Computed values

With PBEsol on rescaled r2SCAN geometries, we obtain for a freestanding 2.99-nm-thick (0001)-oriented thin film of Ru (P63/mmc) (conduction along [1-100] at 300 K, 14 atomic planes thick) (remark: not checked against measurements) a ballistic conductance per width of 56.7 G₀/nm, a ballistic conductance per cross-sectional area of 1.48 ×10¹⁵ S/m², a ratio to the bulk's ballistic conductance per area of 1.04 and a ratio to the bulk's conductivity (at the same constant relaxation time) of 0.924. Calculations on an oxygen–zinc divacancy in InGaZnO4 (P2/m) (ordered-cation cell, O site, neighbours 2 Ga + 2 Zn, d_avg = 1.99 Å, M = 0 μB (q = +2), M = 1 μB (q = +1), metastable at q = +2) with HSE (remark: may be a broken-symmetry spin state; one charge is never the lowest (negative U); such energies were too low in their lab check) yield a vertical emission energy if radiative (electron capture at charge +2) of 1.56 eV and a vertical photoionization energy (hole release from charge +2) of 1.46 eV. Calculations on the reaction SiO* → O* + Si* on Si-terminated MnP-type RhSi(011) (axes b < a < c) with rev-vdW-DF2 yield a O-Si distance in the transition state (breaking bond) of 2.83 Å, a magnitude of the transition state's imaginary frequency (rigid slab) of 117 cm-1, a net Bader charge on the adsorbate in the transition state of -0.82 e and a zero-point correction to the forward barrier of -0.03 eV. Calculations on an O atom (neighbours Ga at 1.83 Å (which has 4 O), Zn at 2.04 Å (4 O), In at 2.13 Å (5 O), Zn at 2.32 Å (4 O); 2.01 Å from the defect) at an O vacancy (charge +2; the missing O was bonded to 1 In, 1 Ga and 2 Zn; nearest metals Zn at 1.9 Å, In at 2.4 Å, Zn at 2.8 Å, Ga at 2.8 Å and Ga at 3.6 Å) in amorphous InGaZnO_x (In/Ga/Zn molar ratio 2/1/1) with r2SCAN ΔSCF (remark: not checked against measurements; a learned potential made the glass; includes a lasting rearrangement of the glass; without the cell's charged background, about 0.2 eV higher per unit of positive charge) yield a core-level O 1s binding-energy shift (relative to its element's mean in the defect-free film) of 0.84 eV. With optB88-vdW//r2SCAN+rVV10, we obtain for the reaction [C2H5S]* + HfCl4 → Cl* + [C2H5S]HfCl3 at a full inhibitor layer of ethanethiol (bound by EtSH + OH* → C2H5S* + H2O; 3.3 per nm²), less one molecule per cell, on amorphous HfO2 with 6.7 OH/nm² (supercell area of 1.19 nm²) (remark: not checked against measurements; from a constrained structure, not a true saddle; one patch of a glass that a learned potential made; the true top may be higher) a transition-state energy (relative to the separated reactants) of -0.95 eV and an activation barrier (from the adsorbed state) of 1.02 eV. With r²SCAN, we obtain for an O atom (bonded to 2 Ga and 1 Zn; 2.77 Å from the defect) at an O vacancy (charge 0; the missing O was bonded to 1 In, 2 Ga and 1 Zn; nearest metals Ga at 1.6 Å, In at 1.6 Å, Zn at 1.9 Å, Ga at 3.2 Å and Ga at 3.2 Å) in amorphous In-Ga-Zn oxide (In:Ga:Zn = 1:2:1) (remark: not checked against measurements; a learned potential made the glass; includes a lasting rearrangement of the glass; with the core hole its sign may differ) an initial-state O 1s binding-energy shift (relative to its element's mean in the defect-free film) of 0.16 eV and an initial-state O 1s binding-energy shift (relative to the same atom without the defect) of 0.07 eV. With r2SCAN+rVV10//rev-vdW-DF2, we obtain for the reaction SiHI3* → SiI3* + H* on Si-terminated tetragonal MoSi2(112) (remark: the same calculation in rev-vdW-DF2 missed its lab check; further bonds break past the saddle) an energy of the transition state relative to the gas-phase reactant of -0.46 eV. With RPBE on rescaled PBEsol geometries, we obtain for a suspended 0.61 nm diameter [2-1-10]-oriented nanowire of Co (P63/mmc) (7 atoms in one repeat length) (remark: this method missed its lab check on elements' work functions) a work function of 4.22 eV. Calculations on a C atom (in C5H13AlO; bonded to H, O and 2 C) of reacted AlMe2(OiPr) (inserted into a surface Si-O bond) on dehydrated a-SiO2 (strained, exposed Si sites, 1.4 free OH nm⁻²) (surface concentration Γ = 0.69 nm⁻²) with r2SCAN on r2SCAN+rVV10 geometries (remark: one small patch, and a learned potential made the glass; the surface is metastable, as it has a lower form; other products may be lower) yield a Bader charge of C (ground state) of 0.39 e, a Bader charge of C (with the core hole, counting its charge) of -0.61 e and an adsorbate's gain of Bader electrons with the core hole (which overstates the charge transfer) of 0.12. With B2GP-PLYP-D3(BJ)//ωB97X-D3(BJ), we obtain for gaseous Si(OH)(OMe)2 (name: hydroxodimethoxosilicon) (remark: not checked against measurements) a vertical ionization energy of 7.76 eV, an adiabatic ionization energy of 6.19 eV, a vertical electron affinity of 0.49 eV, an adiabatic electron affinity of 1.30 eV and an anion vertical detachment energy of 2.32 eV. Calculations on gaseous GeCl3(NEt2) (name: trichloro(diethylamino)germane) with ωB97M-V//ωB97X-D3(BJ) yield a Cl 3p share of the extra electron's orbital in the relaxed anion of 44 %, a Ge 4s share of the extra electron's orbital in the relaxed anion of 28 %, a Ge 4p share of the extra electron's orbital in the relaxed anion of 17 % and a root-mean-square radius of the extra electron's orbital in the relaxed anion of 2.2 Å. Calculations on dissociative electron capture by gaseous Zr(O)H to give ZrO + H⁻ with B2GP-PLYP-D3(BJ)//ωB97X-D3(BJ) (remark: not checked against measurements; a ground state's spin is unsure) yield a thermochemical threshold energy at 0 K of 2.19 eV. With HSE, we obtain for a defect pair of C at an interstitial site and C at an interstitial site in Si (charge -1, spin 1/2, about Cs symmetry, nucleus: Si with 4 Si at 2.32 to 2.36 Å, 3.43 Å from the atom with the most spin, mean of 2 alike) a net spin on the atom (in its Voronoi cell) of 0.030 electrons, a net s spin on the atom (in its PAW sphere) of 0.003 electrons and a net p spin on the atom (in its PAW sphere) of 0.012 electrons. With GGA-PBEsol, we obtain for polar orthorhombic ZrO2 (space group Pca2_1) with 3.12% of the cations replaced by Sc and 3.12% by V (zero stress, one Zr30ScVO64 special quasirandom structure (SQS)) a mean static permittivity (at fixed strain) of 29.6, a static permittivity along the long axis a (at fixed strain) of 26.5, a static permittivity along b (at fixed strain) of 31.3 and a static permittivity along the polar axis c (at fixed strain) of 31.2. Calculations on the SiH2Br2 adsorbate on Mo(111) with detailed balance with unit sticking on rev-vdW-DF2 (remark: this method missed its lab check on binding energies; some starts fell apart, so it may be short-lived) yield a log10 of the desorption rate constant in s⁻¹ (200 °C) of 7.2, a log10 of the desorption rate constant in s⁻¹ (300 °C) of 8.7 and a log10 of the desorption rate constant in s⁻¹ (400 °C) of 9.7. With r2SCAN+rVV10, we obtain for a single Ir atom on a free-standing 1H-MoS2 sheet one layer thick, with one S vacancy on its upper face, stretched 2% biaxially (remark: not checked against measurements; from below, a trap on the path costs more to leave) a barrier to pass through the sheet from where it lands (from above) of 3.20 eV and a barrier to pass through the sheet from where it lands (from below) of 0.92 eV. With r2SCAN+rVV10, we obtain for the reaction O-H* + Ru(C6H6)(chd) → O-Ru(C6H6)(chd·H)* (Ru(C6H6)(chd) = (benzene)(1,3-cyclohexadiene)ruthenium) on amorphous Al2O3 with 7.2 OH/nm² (supercell area of 1.11 nm²) (remark: one patch of a glass that a learned potential made; other bonds change too; the slab has a lower form) a length of the new H-C bond in the product of 1.09 Å and a length of the new Ru-O bond in the product of 2.12 Å. With rev-vdW-DF2//r2SCAN+rVV10, we obtain for the reaction Ru(chd)(CO)3 → Ru(chd)(CO)2* + CO (Ru(chd)(CO)3 = tricarbonyl(1,3-cyclohexadiene)ruthenium) at a full inhibitor layer of butanal (bound by butanal → C4H8O*; 0.9 per nm²) on amorphous Si3N4 with 4.3 NH2 and 4.3 NH per nm² (1.16 nm² cell) (remark: not checked against measurements; an unconfirmed saddle; its edge-sharing tetrahedra may be unusually reactive; one patch of a glass that a learned potential made; the slab has a lower form) a transition-state energy (relative to the separated reactants) of 0.84 eV, an activation barrier (from the adsorbed state) of 1.54 eV and a shift of the transition-state energy by the inhibitor (inhibited less uninhibited surface, each at its best site) of -0.04 eV. Calculations on an orthorhombic (Pca2_1) Hf0.5Zr0.5O2(001) ferroelectric capacitor with Ta-terminated TaC(111) electrodes at zero bias (cation-ordered monodomain film of 8 cation layers, rocksalt TaC electrodes strained to the film lattice, sharp interfaces, P relative to cubic fluorite) with RPBE on r2SCAN+rVV10 geometries (remark: the same calculation in r2SCAN+rVV10 missed its lab check; includes any change in the interface's bonding) yield a change in the electron barrier on polarization switching (pointing away from the electrode minus toward it) of -0.56 eV. Calculations on N occupying the oxygen site in amorphous 5:1:6 In-Ga-Zn oxide (oxygen site, original nearest neighbors: Ga 1.82 Å, In 2.15 Å, In 2.16 Å) with HSE (remark: a learned potential made the glass; not checked against measurements, and a related check on crystals missed; a single hole may be bound too weakly; one site in one model; may include the glass's own relaxation) yield a transition level below conduction band (+1/0) of 0.10 eV, a transition level below conduction band (0/-1) of 0.22 eV, a transition level above valence band (+1/0) of 2.11 eV and a transition level above valence band (0/-1) of 1.98 eV. Calculations on MoCl5 adsorbed on a full inhibitor layer of butylphosphonic acid (bound by BuPO3H2 + OH* → PC4H10O3* + H2O; 1.4 per nm²) on amorphous WO3 with 4.1 OH per nm² (a model of tungsten's native oxide) (1.46 nm² cell) with optB88-vdW//r2SCAN+rVV10 (remark: not checked against measurements; one patch of a glass that a learned potential made) yield a molecular adsorption energy (negative if bound) of -0.98 eV. With r2SCAN+rVV10, we obtain for the reaction H2 → H* + H* on clean Cu(100) (supercell area of 1.01 nm²) a H-H distance at the transition state (a bond that the reaction breaks) of 1.08 Å, a lower bound on the transition state's imaginary frequency of 911 cm-1 and a zero-point correction to the transition-state energy (relative to the separated reactants) of -0.02 eV. With B2GP-PLYP-D3(BJ)//ωB97X-D3(BJ), we obtain for the gas-phase dissociative ionization e⁻ + MeOCH2CH2OMe → CH3OCH2CH2 + OCH3⁺ (rearranged) + 2 e⁻ (parent molecule: 1,2-dimethoxyethane) (remark: this method's mean absolute error is over its lab check's limit) a thermochemical threshold energy at 0 K of 10.67 eV. With r²SCAN, we obtain for a free-standing 4.93 nm thick (0001) film of MoP (P-6m2) (31 atomic layers, both faces Mo-terminated, 300 K, current along [11-20], by projection on atomic spheres) a share of the ballistic conductance carried by surface states (over 75% of their weight within 5 Å of the surface) of 9 %.